Simulation summary

crystal; space group; system; theory; result
CdPSbSi; I212121; -; PBEsol; average volume per atom 25.0 Å3/atom
HfSnPt2Se8; P2/m; -2.4% uniaxial strain along [100]; HSE06+D3(BJ); "computed direct gap Eg,dir 1.016 eV; energy relative to the unstrained structure 4.091 meV/atom; uniaxial stress σ (positive in tension) -2.465 GPa"